Calculated properties

When orthorhombic BaCl₂ is calculated with r2SCAN+rVV10, the maximum phonon frequency ω_max at the Gamma point (no NAC) is 211 cm⁻¹, the phonon frequency ω of the strongest Raman-active mode with 120 < ω < 400 cm⁻¹ is 189 cm⁻¹, the scattering efficiency S of the strongest band at Raman shifts from 120 to 400 cm⁻¹ is 20.0 10⁻⁹ per cm and steradian, the total Raman scattering efficiency in the 120–400 cm⁻¹ range (excluding LO modes) is 91.6 10⁻⁹ per cm and steradian and the integrated intensity of the strongest Raman peak between 120 and 400 cm⁻¹ relative to the whole spectrum is 14 %.
We ran r²SCAN on cubic perovskite CsCaF3 (Pm-3m) and found that its optical permittivity ε_opt is 2.27, its wavenumber of the softest optical phonon is 94 cm⁻¹ and its frequency of the highest phonon mode is 454 cm⁻¹.